Calculated properties

formula  symmetry  case  method  remark  result
α-molybdenum diboride  -  -  DFT (r2SCAN)  doubtful: differences from other cells or methods may come from unequal k-meshes, smearings or other settings; without LO-TO splitting  highest phonon wavenumber at q = 0 (without LO–TO splitting) 847 1/cm
Al$_{4}$N$_{3}$F$_{3}$  C2, No. 5  -1% equibiaxial strain in (001)  DFT (PBEsol)  -  directionally averaged hole effective mass (harmonic mean) 1.851 m_0
MnFeCo6  P4/mmm  -  SevenNet-l3i5 (machine-learned potential)  -  E$_{f}$ 0.01 eV/atom
WTe$_{2}$ (tungsten ditelluride)  -  2D sheet, isotropic in-plane strain of -0.5%  DFT (r2SCAN)  -  E$_{strained}$ − E$_{unstrained}$ 0.687 meV atom⁻¹; mean in-plane 2D stress (positive = tensile) -0.564 N/m